Computed values

## near-interface Ga vacancy, SiO2 on (1-100) GaN, depth 4.3 Å in GaN from interface 2, 4 N nearest neighbours
DFT-r2SCAN results
remark: one site in one model; the same calculation in HSE06 missed its lab check
transition level above valence band of GaN (0/-1): 0.90 eV
transition level above valence band of GaN (-1/-2): 1.38 eV
transition level above valence band of GaN (-2/-3): 1.91 eV